Simulation summary

Formula & Space group & System & Theory & Remark & Result \\
\hline
atomic I adsorbed on Al-terminated θ-CuAl2(001) precovered with 10.9 F per nm² & - & 1.46 nm² cell & r2SCAN+rVV10//rev-vdW-DF2 & the same calculation in rev-vdW-DF2 missed its lab check on clean surfaces; the surface itself rearranges; the layer has a lower arrangement that the search missed; the search may have missed a lower arrangement of the layer; may include a further rebuilding of the surface & adsorption energy (negative if bound) -3.42 eV; change in adsorption energy from the clean surface (positive if weaker) -0.44 eV \\
Al(C$_{2}$H$_{5}$)Cl$_{2}$* → Al(C$_{2}$H$_{5}$)Cl* + Cl* on the Al-terminated Al$_{3}$Ta(110) surface & - & - & harmonic transition-state theory on r2SCAN+rVV10//rev-vdW-DF2 & the same calculation in rev-vdW-DF2 missed its lab check on barriers & log10 of the forward rate constant in s⁻¹ (200 °C) 7.1; log10 of the forward rate constant in s⁻¹ (300 °C) 8.2; log10 of the forward rate constant in s⁻¹ (400 °C) 8.9; log10 of the backward rate constant in s⁻¹ (300 °C, per site at unit coverages) 12.1; log10 of the reaction probability per collision from the gas (300 °C) 0.0 \\
ordinary oxygen site in the vicinity of the interface of amorphous HfO$_{2}$ on amorphous InGaZnO$_{4}$ & - & 1.4 Å into the amorphous InGaZnO4 from interface 1, total charge +1, reaction: O-H → H on another O, sought towards the channel's middle & r²SCAN & one path at one site in one model; the products have a lower arrangement; only H's modes are counted, with one too many at the saddle; not checked against measurements & zero-point correction to the forward barrier (with hydrogen) -0.098 eV; zero-point correction to the forward barrier (with deuterium) -0.069 eV; zero-point correction to the reverse barrier (with hydrogen) -0.063 eV; zero-point correction to the reverse barrier (with deuterium) -0.045 eV; zero-point correction to the reaction energy (with hydrogen) -0.035 eV; zero-point correction to the reaction energy (with deuterium) -0.025 eV \\
aqueous C6H6O & - & singlet; ligand, in any protonation state: phenolate & B3LYP-D4/C-PCM with no outer waters & - & highest harmonic wavenumber 3772 cm-1 \\
Ru(PF$_{3}$)$_{5}$* dissociation into Ru(PF$_{3}$)$_{4}$* and PF$_{3}$* on O-precovered Ru(0001) (7.5 O/nm²) & - & 1.59 nm² cell & harmonic transition-state theory on RPBE//rev-vdW-DF2 & an adsorbed state may be short-lived & log10 of the backward rate constant in s⁻¹ (300 °C, per site at unit coverages) 3.1 \\
α-cristobalite SiO$_{2}$(101) surface with 4.9 single silanol groups per nm² & - & Mg atom (in HMgO; bonded to O, and to 3 O of the surface) of the adsorbed product of the step O-Mg(C5H5)* + H2O → O-Mg(OH)* + CpH (earlier: MgCp2 binds at O-H and loses Cp as CpH), coverage 0.61 per nm² & PBEsol ΔSCF on r2SCAN+rVV10 geometries & not checked against measurements; the product may have lower forms & core-level Mg 2p3/2 binding-energy shift (relative to Mg bonded to 10 C in gaseous MgCp2) 0.02 eV \\
4H-SiC & - & As$_\text{Si}$-V$_\text{Si}$ pair, 4H polytype, charge -2, spin 1/2, on the quasi-cubic site of Si and the quasi-cubic site of Si, about C1 symmetry, nucleus: Si with 4 C at 1.84 to 1.90 Å, 1.84 Å from the atom with the most spin & r2SCAN on HSE06 geometries & the isotropic part lacks core polarization & isotropic ²⁹Si hyperfine coupling a 30.1 MHz; axial ²⁹Si hyperfine coupling b (A∥ = a + 2b) 1.06 MHz \\
gaseous WH3⁺ & - & quintet, rearranged, cation of: tungsten trihydride & PBE0-D3(BJ)//ωB97X-D3(BJ) & the singlet is spin-contaminated, so the true gap may differ much; a ground state's spin is unsure & electronic energy of the singlet relative to the quintet 0.60 eV \\
a shorted capacitor of wurtzite Al0.75Sc0.25N (0001) between N-ended TaN(111) electrodes & - & 8 cation planes thick, ordered alloy with zigzag chains of the rarer cation, rock-salt TaN strained to fit the film, abrupt single-domain model & r2SCAN+rVV10 & not checked against measurements; an electrode reconstructed & out-of-plane zero-field polarization of the structure in the film's middle (counted from the layered hexagonal structure) 119.5 μC/cm²; electric displacement field in the film's middle 120.8 μC/cm²; out-of-plane strain in the film's middle (relative to the bulk at the same in-plane lattice) 0.2 % \\
a-MoO$_{3}$ with 4.1 OH/nm² (Mo native oxide model) & - & reaction O-H* + MoCl5 → O-MoCl4* + HCl at a full inhibitor layer of ethanol (bound by EtOH + OH* → C2H5O* + H2O; 3.4 per nm²), 1.46 nm² cell & rev-vdW-DF2//r2SCAN+rVV10 & not checked against measurements; one patch of a glass that a learned potential made & reaction energy (from the separated reactants to the separated products) 0.00 eV \\
adlayer of tmeda on Ni/Si-terminated NiSi(111) & - & 1.16 nm² cell, tmeda: tetramethylethylenediamine & RPBE//rev-vdW-DF2 & not checked against measurements & mean adsorption energy per adsorbate (negative if bound) (0.9 per nm²) 0.08 eV; mean adsorption energy per adsorbate (negative if bound) (1.7 per nm²) 0.14 eV; mean adsorption energy per adsorbate (negative if bound) (2.6 per nm²) 0.20 eV \\
cyclo[CCHCH(O)CHCH] adsorbed on Ir(211) & - & - & rev-vdW-DF2 & - & shortest bond from adsorbate O to surface Ir 1.96 Å; shortest bond from adsorbate C to surface Ir 2.10 Å; O-C bond length within the adsorbate 1.42 Å; longest C-C bond length within the adsorbate 1.56 Å \\
SiMe3Cl adsorbed on bare monoclinic HfO2(001) & - & coverage 0.95 per nm², reacted: split into SiC3H9 (on O) and Cl (on Hf), 1 Si-Cl bond opened & RPBE-D3//r2SCAN+rVV10 & not checked against measurements; the surface is metastable, as it has a lower form; other products may be lower & reactive adsorption energy from the gas (negative if exothermic) -2.37 eV \\
zinc-blende BP & No. 216 & vacant P lattice site, charge +1, no free-carrier scattering, 1e20 defects/cm³ & r2SCAN + T-matrix and Boltzmann transport & this method missed its lab check on dopants that give free carriers; a lower structure may have been missed; this charge state may not be the stable one & lattice thermal conductivity at 200 K 230 W/(m K); lattice thermal conductivity at 400 K 116 W/(m K); lattice thermal conductivity at 600 K 85.7 W/(m K) \\
hydroxylated monoclinic ZrO$_{2}$($\bar{1}$11) with 4.5 bridging OH/nm² & - & reaction O-H* + (O)2Zr(NMe2)2* → (O)3Zr(NMe2)* + HNMe2 (later ligand exchange; following O-H* + Zr(NMe2)4 → O-Zr(NMe2)3* + HNMe2 and then O-H* + O-Zr(NMe2)3* → (O)2Zr(NMe2)2* + HNMe2; the grafted Zr is bonded to four O of the surface), 1.33 nm² cell & ωB97M-V//r2SCAN+rVV10 & not checked against measurements; may be largely strain; the initial surface has a lower form & reaction energy (to the separated products) 1.60 eV; reaction energy (to the adsorbed products, before desorption) -0.10 eV \\
amorphous In-Ga-Zn-O (In:Ga:Zn = 1:4:1) & - & O atom (bonded to 1 In and 2 Ga; 2.65 Å from the defect) at an O vacancy holding two H (charge +2; as one H on metal and a hydroxyl; the missing O was bonded to 3 Ga; nearest metals Ga at 1.8 Å, Ga at 2.4 Å, Ga at 2.8 Å, Ga at 2.9 Å and Ga at 3.1 Å) & r²SCAN & not checked against measurements; a learned potential made the glass; without the cell's charged background, about 0.2 eV higher per unit of positive charge; with the core hole its sign may differ & initial-state O 1s binding-energy shift (relative to its element's mean in the defect-free film) -0.46 eV; initial-state O 1s binding-energy shift (relative to the same atom without the defect) 0.33 eV \\
a rearranged form of amorphous InGaZnO4 with OH, after replacing 3.4 OH per nm² by F & - & 1.16 nm² cell & r2SCAN+rVV10 & from a provisional projection; one patch of a glass that a learned potential made & mean ICOHP of the intact back bonds to O before the modification (surface Ga bonded to 1 F of the added atoms) -6.31 eV; mean ICOHP of the intact back bonds to O after the modification (surface Ga bonded to 1 F of the added atoms) -6.38 eV \\
wurtzite-type GaN with gadolinium substituted on 33.3% of the cation sites & - & (0001) film at +1% biaxial strain, one quasi-random Ga32Gd16N48 cell & LDA & not checked against measurements & lattice constant a 3.407 Å; lattice constant c 5.241 Å \\
rupture of the Hf–N bond of Hf(OH)$_{3}$-NH$_{2}$ (a molecular model of the oxidised surface of hafnium nitride) by the HF$_{2}$⁻ anion in water & - & 3 further explicit waters, etchant at 1 mol/L, a path on which the metal first binds the new group & ωB97M-V/SMD//B3LYP-D4 & this method missed its lab check; the metal has fewer neighbors than in many solids, so may react far more easily than its film; the metal may hold too few waters; ωB97M-V's barriers on metals are below measured ones & Gibbs energy barrier at 25 °C (largest rise from the reactants or any minimum reached first) 53.0 kJ/mol; log10 of the Eyring rate per bond in s⁻¹ (25 °C, 1 mol/L of etchant) 3.5 \\
ion-pair production in the gas phase (e + BCl$_{3}$(AsH$_{3}$) → BCl$_{2}$(AsH$_{3}$)⁺ + Cl⁻ + e) & - & - & ωB97M-V//ωB97X-D3(BJ) & not checked against measurements & thermochemical threshold energy at 0 K 7.00 eV \\
fcc Cu Σ9 (221)[1$\bar{1}$0] symmetrical tilt grain boundary with Au impurity & - & substituting on the most open Cu site, one solute atom per 0.77 nm² & r²SCAN & this method missed its lab check & segregation energy from a substitutional site in bulk Cu (negative if bound) -0.16 eV \\
amorphous In-Ga-Zn-O (In:Ga:Zn = 1:2:1) & - & Zn atom (bonded to 5 O; 2.50 Å from the defect) at interstitial H (charge +1; as a hydroxyl; nearest metals Zn at 2.4 Å, Zn at 2.5 Å, Zn at 2.7 Å, Ga at 3.1 Å and Ga at 3.1 Å) & HSE06 on r2SCAN geometries & such values missed their lab check; a learned potential made the glass & quadrupole coupling C_Q of ⁶⁷Zn 14.3 MHz \\
TaN & No. 187 & freestanding 1.88-nm-thick (0001)-oriented thin film, 13 atomic layers, both faces Ta-terminated & RPBE on rescaled r2SCAN geometries & functionals differ widely on its moments & largest atomic magnetic moment 0.00 μB \\
H-transfer step from adsorbed NH$_{2}$NH to the Rh(111) surface, NH$_{2}$NH* → NHNH* + H* & - & - & harmonic transition-state theory on r2SCAN+rVV10//rev-vdW-DF2 & the same calculation in rev-vdW-DF2 missed its lab check on barriers; the slab's lower magnetic state isn't used & log10 of the forward rate constant in s⁻¹ (200 °C) 3.5; log10 of the forward rate constant in s⁻¹ (300 °C) 5.2; log10 of the forward rate constant in s⁻¹ (400 °C) 6.5; log10 of the backward rate constant in s⁻¹ (300 °C, per site at unit coverages) 5.4 \\
AlCl3/β-Si3N4(0001) with 6.0 F nm⁻² and 6.0 NH nm⁻² & - & coverage 0.67 per nm², intact & r2SCAN+rVV10 & not checked against measurements; counts from the monomer, though the vapour can be largely dimers & adsorption energy (negative if bound) -1.08 eV \\
H⁺ fragment ion production via e⁻ + SnH$_{2}$F → SnHF + H⁺ + 2e⁻ in the gas phase & - & - & B2GP-PLYP-D3(BJ)//ωB97X-D3(BJ) & not checked against measurements & thermochemical threshold energy at 0 K 14.99 eV \\
clean Si-Co-Si trilayer-terminated CoSi$_{2}$(111) & - & C atom (bonded to 3 H and C; one of 4 alike) of intact adsorbed Si(OEt)4, coverage 0.91 per nm² & r2SCAN+rVV10 & - & bond length C-H 1.09 Å; bond length C-C 1.51 Å; height above the adsorbate-free surface's top heavy atom 3.0 Å \\
initially bare Si0.5Ge0.5(100), with buckled dimers (p(2×2)), after adsorbing 9.8 Br per nm² & - & removal of one surface atom as SiBr3(g), 1.23 nm² cell & HSE06//r2SCAN+rVV10 & not checked against measurements; a rebuilt layer, which a real surface needn't reach; an upper bound; one random arrangement of the alloy & removal energy (at the easiest site found, with any ligands taken from the surface) 1.32 eV \\
(Sc, F) co-doped anatase TiO$_{2}$ (2 Sc_Ti + 2 F_O in 8 f.u.) & - & lowest arrangement found, stress-free, space group C2/m & r2SCAN+rVV10 & not checked against measurements & effective coordination number of Ti 5.6; largest displacement of Ti from its ideal site 0.30 Å; largest displacement of O from its ideal site 0.19 Å; largest displacement of F from its ideal site 0.13 Å \\
Mo substituting for Al at the Σ3 (112)[1$\bar{1}$0] symmetric tilt grain boundary in CsCl-type NiAl & - & 2.49 solute atoms per nm² & LAK + Landauer transport & the same calculation in r2SCAN missed its lab check on pure metals' clean boundaries; may not be converged & specific resistance added to the clean boundary's 0.508 fΩ m²; specific resistance 0.814 fΩ m²; mean electron reflection probability 46.0 %; Landauer conductance per area 0.5648 ×10¹⁵ S/m² \\
an O vacancy in amorphous In-Ga oxide (In:Ga = 1:5) & - & - & r2SCAN + transition-state theory & a learned potential made the glass; not checked against measurements & standard deviation over samples of the activation energy of the defect's diffusivity (charge +2, 100 to 400 °C) 0.24 eV \\
aqueous [Ga(C4H4O4)(H2O)5]⁺ & - & octahedral, singlet, ligand bound by 1 carboxyl O; ligand, in any protonation state: succinate & ωB97M-V/SMD//B3LYP-D4 with no outer waters & - & Wiberg bond order from Ga to the ligand's carboxyl O 0.48; lowest Wiberg bond order from Ga to water 0.38; highest Wiberg bond order from Ga to water 0.42 \\